First-principles data

Q: What does HSE06-D3(BJ)//r2SCAN+rVV10 give for an inhibitor layer of 1-hexyne (bound by BuCCH + H* → C6H11*) on a-SiO$_{2}$ with an OH site density of 4.1 sites/nm² (A = 1.45 nm² per cell) (remark: r2SCAN+rVV10 missed its lab check on layers' densities and losses; one patch of a glass that a learned potential made; the slab has a lower form; this layer may not form)?
A: The saturation coverage, until sites run out or further molecules gain over 0.7 eV less than the first is 3.4 molecules per nm².